DFT results

At the HSE06+D3(BJ) level, C14H22CuN4 (P-1, #2) (at p = 0.5 GPa) (remark: doubtful: the cell isn't fully relaxed; without LO-TO splitting) shows a highest optical phonon frequency at Γ of 3593 cm-1.
At the PBEsol level, MgNbVO6 (Cm) (remark: doubtful) shows a directionally averaged hole effective mass (harmonic mean) of 2.054 m0.
At the vdW-DF-cx level, MoNiCuAl (P4mm, #99) (remark: doubtful: it includes the strain energy of another functional's geometry) shows a formation energy from the elements of -0.17 eV per atom.
According to PET-OMat-S (machine-learned potential), Mn4CoGa (C2/m, #12) has a formation energy from the elements of -0.06 eV per atom.